| compound | case | functional | remark | infrared intensity gained (per cell, as that of one line of the same height) [km/mol] |
|---|---|---|---|---|
| (101)-oriented alpha-cristobalite SiO2 with 4.9 Q3 Si-OH surface sites per nm² | gain peak (mostly the O-H stretch of weakly hydrogen-bonded OH bonded to Si; the higher in wavenumber of 2 such) in the infrared difference spectrum (after less before, reacting groups only, field normal to the surface, 20 cm-1 line width) of the step O-H* + SiMe3Cl → O-SiMe2Cl* + CH4, A_cell = 1.6 nm² | r2SCAN+rVV10 | not checked against measurements; the product may have lower forms | 130 |
| NH2/H-terminated Si(100)-(2×1) (one of each per dimer, all NH2 on the same side of the dimer row) | gain peak (mostly the Si-H stretch of SiH bonded to three Si) in the infrared difference spectrum (after less before, reacting groups only, field normal to the surface, 20 cm-1 line width) of the step N-H* + HfCl4 → N-HfCl3* + HCl, A_cell = 1.2 nm² | r2SCAN+rVV10 | not checked against measurements; this method's intensities are noisy on Si and Ge, and weak ones by twofold or more; the product may have lower forms | 20 |
| β-Si3N4(0001) with 6.0 NH2 and 6.0 NH per nm² | gain peak (mostly the antisymmetric deformation of CH3 bonded to C) in the infrared difference spectrum (after less before, reacting groups only, field normal to the surface, 20 cm-1 line width) of the step N-H* + Hf(MeCp)2Me(OMe) → N-Hf(MeCp)2(OMe)* + CH4, 1.5 nm² cell | r2SCAN+rVV10 | not checked against measurements; the product may have lower forms | 12 |
| bixbyite In2O3(111) hydroxylated to 3.4 bridging OH groups per nm² | gain peak (mostly the umbrella of CH3 bonded to Si; the lower in wavenumber of 2 such) in the infrared difference spectrum (after less before, reacting groups only, field normal to the surface, 20 cm-1 line width) of the step O-H* + SiMe3(NMe2) → O-SiMe3* + HNMe2, A_cell = 1.8 nm² | r2SCAN+rVV10 | not checked against measurements; noisy force constants; the product may have lower forms | 8.4 |
| AlN(10-10) with NH2 and H coadsorbed one per site on all first-layer Al and N atoms respectively | gain peak (mostly the symmetric N-H stretch of weakly hydrogen-bonded NH2 bonded to Al; the lower in wavenumber of 2 such) in the infrared difference spectrum (after less before, reacting groups only, field normal to the surface, 20 cm-1 line width) of the step N-H* + MoO2Cl2 → N-MoO2Cl* + HCl, A_cell = 0.9 nm² | r2SCAN+rVV10 | not checked against measurements; the product may have lower forms | 4.1 |
| hydroxylated m-HfO2(-111) surface (OH coverage: 2.3 nm⁻² terminal, 2.3 nm⁻² bridging) | gain peak (mostly the O-H stretch of hydrogen-bonded OH bonded to two Hf; the lower in wavenumber of 2 such) in the infrared difference spectrum (after less before, reacting groups only, field normal to the surface, 20 cm-1 line width) of the step O-H* + Hf(OMe)4 → O-Hf(OMe)3* + MeOH, A_cell = 1.3 nm² | r2SCAN+rVV10 | not checked against measurements; the product may have lower forms | 17 |
| hydroxylated α-Al2O3(0001) (15.3 bridging OH/nm²) | gain peak (mostly the O-H stretch of hydrogen-bonded OH bonded to two Al; the lower in wavenumber of 2 such) in the infrared difference spectrum (after less before, reacting groups only, field normal to the surface, 20 cm-1 line width) of the step O-H* + O-MoF5* → (O)2MoF4* + HF (earlier: MoF6 binds at O-H and loses F as HF), A_cell = 1.4 nm² | r2SCAN+rVV10 | not checked against measurements; the product may have lower forms | 48 |
| dimerized Ge(100) slab (2×1 reconstruction, one terminal H per dimer atom) | gain peak (mostly the umbrella of CH3 bonded to Si) in the infrared difference spectrum (after less before, reacting groups only, field normal to the surface, 20 cm-1 line width) of the step Ge-H* + SiMe3(NMe2) → Ge-SiMe3* + HNMe2, A_cell = 1.3 nm² | r2SCAN+rVV10 | not checked against measurements; this method's intensities are noisy on Si and Ge, and weak ones by twofold or more; the product may have lower forms | 6.4 |
| H-passivated Si0.5Ge0.5(100)-2×1 surface with one H atom per dimer atom | gain peak (mostly the rock of CH3 bonded to N; the lower in wavenumber of 2 such) in the infrared difference spectrum (after less before, reacting groups only, field normal to the surface, 20 cm-1 line width) of the step Si-H* + Hf(NMe2)4 → Si-Hf(NMe2)3* + HNMe2, A_cell = 1.2 nm² | r2SCAN+rVV10 | not checked against measurements; this method's intensities are noisy on Si and Ge, and weak ones by twofold or more; one random arrangement of the alloy; the product may have lower forms | 6.3 |